Calculated properties

O-site F dopant in a-InGaZnO₄ (3 K/ps quench), O site, originally CN = 3 with r(O–In) = 2.06, 2.09, 2.10 Å; HISS (remark: a learned potential made the glass; not checked against measurements; one site in one model); transition level below conduction band (+1/-1) -0.05 eV